First-principles data

With DFT-r2SCAN, we obtain for the (110) surface plane of intermetallic ScNiRu in Imma, orthorhombic (nonmagnetic calculation) a surface energy per unit area of 2.25 J m⁻².

With r²SCAN+rVV10, we obtain for the (131) surface plane of intermetallic LaSn2 in Cmmm, orthorhombic a surface energy per unit area of 0.87 J m⁻².

With r²SCAN+rVV10, we obtain for the barium magnesium gallium nitride BaMg2Ga2N4 in Cm, monoclinic an enthalpy of formation of -0.86 eV/atom.

Calculations on the (111) surface of Ag7CdCr8Hf8S32 in Fmm2 with DFT-r2SCAN yield a surface energy per unit area of 0.72 J m⁻².

Calculations on interstitial Zn in ZrSn2O6 in P-31m with the study of a defect (r²SCAN, against HSE06's band edges, with one trapped carrier's self-interaction removed) yield a mid-gap defect formation energy in the most favourable chemical-potential limit of -0.71 eV and an energy to form the interstitial from its elemental reservoir at a mid-gap Fermi level of -1.17 eV.

Calculations on the strontium tantalum niobium oxide Sr24TaNb15O64 in R3m, rhombohedral with DFT-HSE06 yield a computed band gap of 5.82 eV.

Experiment gives ZnS (F-43m) a band gap of 3.8 eV (cubic, single crystal). With G0W0@r²SCAN, we obtain for cubic zinc monosulfide a quasi-particle gap from single-shot GW of 3.70 eV.

Experiment gives TmAl (phase not stated) a density of 7.215 g/cm³ (X-ray density). Calculations on intermetallic TmAl in Cmcm, orthorhombic with r²SCAN+rVV10 yield a density of 7.07 g/cm^3, a formation energy with respect to competing phases of 35 meV atom⁻¹ and a D(E_F) of 0.62 per eV per atom.